Ti-Mo-Ni compound Ti₄MoNi [#123], neutral missing molybdenum atom, 24-atom supercell, elemental reference states / N12 (remark: doubtful: it includes the strain energy of another functional's geometry) / defect formation energy 1.7 eV
Cs₂AgAs (cesium silver arsenide) [#63], neutral missing arsenic atom, 32-atom supercell, elemental reference states / SevenNet-0 (machine-learned potential) / defect formation energy 1.9 eV
LaNi₂GeN [#15], neutral missing nitrogen atom, 30-atom supercell, elemental reference states / HSE06 (remark: doubtful: it includes the strain energy of another functional's geometry) / defect formation energy 0.6 eV
Ti2AlC [R-3m], neutral C vacancy, 28-atom cell, from the pure elements / HSE06 (remark: doubtful: it includes the strain energy of another functional's geometry) / defect formation energy 3.5 eV